Ba3SnS4 [P4/mmm] by DD-PBE0 -> theoretical VBM–CBM gap 1.5 eV
rhombohedral ordered Mg₀.₅Zn₀.₅HfPt₂ [R3̄m, No. 166], ε_[0001] = +1.2%, uniaxial by PBEsol -> theoretical VBM–CBM gap 0.0 eV
tetragonal MgPb₂S₂Se [I4mm, No. 107] by M06-2X -> theoretical VBM–CBM gap 3.7 eV
cubic K₂NaUBr₆ [Fm3̄m, No. 225] by HSE06 -> theoretical VBM–CBM gap 2.2 eV
monoclinic AuBiTe [C2/c, No. 15], biaxially strained by +2.4% in the (001) plane by r2SCAN -> theoretical VBM–CBM gap 0.3 eV
Pb2MgZn3S6 [Pm], on the lattice of Cd2MgZn3S6 by PBEsol -> theoretical VBM–CBM gap 1.2 eV
orthorhombic ordered Ga₀.₅Al₀.₅Sb [Pmm2, No. 25] by r2SCANh -> theoretical VBM–CBM gap 1.4 eV
triclinic C₂H₇ClN₄O₄Te [P1̄, No. 2] by rVV10 -> theoretical VBM–CBM gap 2.1 eV
In2GaAlN4 [Amm2], -0.5% uniaxial strain along [100] by r2SCAN -> theoretical VBM–CBM gap 1.1 eV
orthorhombic Ca₂Ni₆Cu₃Ag [Imm2, No. 44] by SOGGA -> theoretical VBM–CBM gap 0.0 eV
cubic Mn₂FeAl [Fm3̄m, No. 225] by WC (remark: not the ground state) -> theoretical VBM–CBM gap 0.0 eV
orthorhombic K₂CdGe [Cmcm, No. 63] by HSE06 -> theoretical VBM–CBM gap 0.4 eV
orthorhombic Ce₂MnCuSi₄ [Amm2, No. 38] by PBEsol -> theoretical VBM–CBM gap 0.0 eV
tetragonal Mo₅Ni₄ [I4/mmm, No. 139], ε_[110] = +2%, uniaxial by PBEsol -> theoretical VBM–CBM gap 0.0 eV
MnFe3Al4 [P4/mmm] by optPBE-vdW -> theoretical VBM–CBM gap 0.0 eV
C15 NbCo2 [Fd-3m] by TM -> theoretical VBM–CBM gap 0.0 eV [experiment: band gap 0 eV (MgCu2 type, a metal, no gap)]